Calculated properties

An isolated sheet of ordered Zr0.5Ti0.5NCl [Pmm2, No. 25] (2 layers) was studied in PBE+D3(BJ) (remark: doubtful), where its ionisation energy equals 5.72 eV.

the BC2P (110) surface [P2221, No. 17] (11.4 Å film) was studied in GGA-PBEsol, where its surface energy equals 2.09 J m⁻².